Calculated properties

- hydroxylated m-HfO2(-111) with terminal and bridging OH coverages of 2.3 and 2.3 nm⁻², C atom (bonded to H and 2 C; one of 5 alike) of intact adsorbed PhSH, coverage 0.76 per nm²: r²SCAN+rVV10 bonded C–H distance 1.08 angstrom, d_C-C 1.39 angstrom, height z (z = 0 at the top heavy atom of the adsorbate-free surface) 2.2 angstrom
- m-zirconium(IV) oxide, O self-interstitial (O_{i}), charge +1, spin 1/2, about C1 symmetry, nucleus: Zr with 8 O at 2.10 to 2.30 Å, 2.19 Å from the atom with the most spin: PBEsol on HSE06 geometries (remark: this charge is never the stable one; the isotropic part lacks core polarization) anisotropic component (A∥ − A_iso)/2 of the ⁹¹Zr hyperfine tensor -0.20 MHz
- gas-phase dissociative electron attachment e⁻ + GaMe2(OPh) → GaMe2 + OPh⁻: ωB97M-V//ωB97X-D3(BJ) (remark: not checked against measurements) 0 K thermochemical threshold energy 1.26 eV
- melt-quenched amorphous InGaZnO4 (quench rate 270 K/ps), O atom (bonded to 1 Ga and 3 Zn; 3.46 Å from the defect) at interstitial H (charge -1; as a hydroxyl; nearest metals Zn at 2.5 Å, In at 2.5 Å, In at 2.7 Å, Zn at 2.7 Å and Zn at 2.8 Å): DFT-r2SCAN (remark: not checked against measurements; a learned potential made the glass; the structure isn't a minimum in HSE06; it may ionize in a larger cell; metals trap two of the electrons, and in HSE06 such forms are almost never as stable as charge +1; includes a lasting rearrangement of the glass; without the cell's charged background, about 0.2 eV higher per unit of positive charge; with the core hole its sign may differ) initial-state O 1s core-level binding energy shift relative to the O average in the defect-free film 0.78 eV, initial-state chemical shift of the O 1s XPS binding energy from the same atom's defect-free value 0.50 eV